bare Ru(0001), reaction Ru(dmpd)2 → C14H21Ru* + H* (by C-H scission; Ru(dmpd)2 = bis(2,4-dimethylpentadienyl)ruthenium) at a full inhibitor layer of (dimethylamino)trimethylsilane (bound by SiMe3(NMe2) → SiC5H14N* + ½ H2; 1.9 per nm²), 1.57 nm² cell, gas at 10 Pa
functional: transition-state theory on rev-vdW-DF2//r²SCAN+rVV10
remark: not checked against measurements; an unconfirmed saddle; assumes that the H is carried off; the inhibitors move aside, over an unknown barrier; with estimated vibrations
log10 of the net turnover frequency in s⁻¹ at 150 °C, neglecting competing reactions: -11.4
log10 of the net turnover frequency in s⁻¹ at 250 °C, neglecting competing reactions: -9.8
log10 of the net turnover frequency in s⁻¹ at 350 °C, neglecting competing reactions: -8.6